First-principles data

[r2SCAN+U] Mn4Sr7O15 [P2_1/c, monoclinic]: 1D u_rms(Sr) at 298 K = 0.083 angstrom, 1D u_rms(Mn) at 298 K = 0.059 angstrom, 1D u_rms(O) at 298 K = 0.088 angstrom